Computed values

At the PBE level, Ge substituting for As in Al2PAs (R3m) (1 in 7) shows a substitution energy E_sub of 2.00 eV. According to MACE-MPA-0+D3(BJ) (machine-learned potential), Si substituting for Ga (site 1 of 5) in InGa5N6 (P3m1) (1 in 15) has a substitution energy E_sub of -0.88 eV. At the PBEsol level, the point defect S_Te in ordered Sn0.5Ge0.5Se0.5Te0.5 (No. 160) (1 of 7 replaced) (remark: doubtful) shows a substitution energy E_sub of -0.21 eV. At the PET-OMat-S (machine-learned potential) level, Ta substituting for W in δ-WN (P-6m2) (1 in 18) shows a substitution energy E_sub of -2.11 eV. According to SevenNet-l3i5 (machine-learned potential), the point defect Si_Al (next to 8 Al and 4 Mo) in NbMoAl6 (No. 123) (1 of 24 replaced) has a substitution energy E_sub of 0.00 eV. At the PW91 level, Si substituting for Al (site 2 of 2) in InAl2As3 (P3m1) (1 in 8) (remark: doubtful: it includes the strain energy of another functional's geometry) shows a substitution energy E_sub of 1.79 eV. According to PET-MAD-S 1.6 (machine-learned potential), W substituting for Na in NaGa4 (I4/mmm) (1 in 5) has a substitution energy E_sub of 3.95 eV. At the LDA level, Sb substituting for Ge (site 1 of 5) in Ge5SiN8 (Pm) (1 in 10) (remark: doubtful: it includes the strain energy of another functional's geometry) shows a substitution energy E_sub of 3.98 eV. At the LDA level, P substituting for As in rock-salt YAs (Fm-3m) (1 in 16) (remark: doubtful: it includes the strain energy of another functional's geometry) shows a substitution energy E_sub of -0.14 eV. According to PET-OMAD-S (machine-learned potential), the point defect Pb_Ti in ordered Hf0.5Ti0.5N (No. 123) (1 of 8 replaced) has a substitution energy E_sub of 7.15 eV. According to PBE+D3, the point defect S_Cl (next to 1 Li) in Cs2LiInCl4 (No. 99) (1 of 16 replaced) (remark: doubtful: it includes the strain energy of another functional's geometry) has a substitution energy E_sub of 3.37 eV. At the PBE level, the point defect Bi_Ti in TiGeO4 (No. 30) (1 of 4 replaced) shows a substitution energy E_sub of 7.39 eV. According to PET-OMat-S (machine-learned potential), the point defect Fe_Co in CoCuSi4 (No. 166) (1 of 4 replaced) has a substitution energy E_sub of 0.05 eV. According to LDA, the point defect F_O in rock-salt cadmium oxide (1 of 16 replaced) (remark: doubtful: it includes the strain energy of another functional's geometry) has a substitution energy E_sub of -1.05 eV. According to PET-OMAD-S (machine-learned potential), Sb substituting for W in WMoTe4 (P21/m) (1 in 4) (remark: doubtful: it includes the strain energy of another functional's geometry) has a substitution energy E_sub of 1.62 eV. According to PET-OMat-S (machine-learned potential), the point defect I_Br (site 1 of 2) in ordered LiBr0.5Cl0.5 (No. 74) (1 of 8 replaced) has a substitution energy E_sub of 0.96 eV. According to MACE-MPA-0+D3(BJ) (machine-learned potential), the point defect Ce_Si (site 1 of 2) in α-silicon nitride (No. 159) (1 of 12 replaced) has a substitution energy E_sub of 2.67 eV. At the rVV10 level, the point defect Bi_Se in palladium diselenide (No. 61) (1 of 16 replaced) shows a substitution energy E_sub of -0.14 eV. At the rev-vdW-DF2 level, Bi substituting for Te (site 2 of 3) in WMoSeTe3 (P-3m1) (1 in 18) shows a substitution energy E_sub of 1.44 eV. According to PET-MAD-S 1.6 (machine-learned potential), the point defect Au_Mg in CaMgHf2P4 (No. 123) (1 of 8 replaced) has a substitution energy E_sub of 2.52 eV. At the PET-OMat-S+D3(BJ) (machine-learned potential) level, the point defect Ga_W (site 2 of 4) in ordered WSe1.25Te0.75 (No. 156) (1 of 12 replaced) shows a substitution energy E_sub of 2.50 eV. According to LDA, the point defect Sn_Sb in In2AlAs2Sb (No. 156) ((0001) biaxial strain ε_∥ = -1.6% (ordered-cell indexing), 1 of 4 sublattice sites) (remark: doubtful: it includes the strain energy of another functional's geometry) has a substitution energy E_sub of 0.41 eV. At the AM05 level, O substituting for C in Hf2CSn MAX phase (P63/mmc) (1 in 8) (remark: doubtful: it includes the strain energy of another functional's geometry) shows a substitution energy E_sub of -2.25 eV. According to SCAN, P substituting for O in Bi2O2S (I4/mmm) (1 in 10) (remark: doubtful: it includes the strain energy of another functional's geometry) has a substitution energy E_sub of 5.48 eV. At the MACE-MPA-0+D3(BJ) (machine-learned potential) level, Zn substituting for In in In2GaAl3N6 (P31m) (1 in 6) shows a substitution energy E_sub of 0.22 eV. At the MACE-MPA-0+D3(BJ) (machine-learned potential) level, the point defect P_N (site 1 of 4) in Ga2InN3 (No. 146) (1 of 12 replaced) shows a substitution energy E_sub of 1.19 eV. According to r²SCAN, the point defect Ge_Si (next to 6 Co and 3 Pd) in CoPdSi (No. 189) (1 of 9 replaced) (remark: doubtful: it includes the strain energy of another functional's geometry) has a substitution energy E_sub of 0.99 eV. At the PBE level, Sb substituting for W in WMoSe2Te2 (P3m1) (under +2.25% of biaxial strain in the (0001) plane, 1 in 4) (remark: doubtful: it includes the strain energy of another functional's geometry) shows a substitution energy E_sub of 3.45 eV. According to PBE+D3(BJ), Sn substituting for Ga (site 2 of 2) in In2Ga2Se3Te (P3m1) (1 in 8) has a substitution energy E_sub of 0.91 eV. According to PBEsol, the point defect N_C in Ti3C2F (No. 115) (1 of 8 replaced) has a substitution energy E_sub of -2.20 eV. At the MACE-MPA-0 (machine-learned potential) level, Al substituting for Ni (site 2 of 2) in IrPtNi2Si4 (Pm) (1 in 8) shows a substitution energy E_sub of 1.11 eV. According to LDA, the point defect Zr_Y (site 1 of 2) in Y3InN4 (No. 166) (1 of 12 replaced) (remark: doubtful: it includes the strain energy of another functional's geometry) has a substitution energy E_sub of -0.21 eV.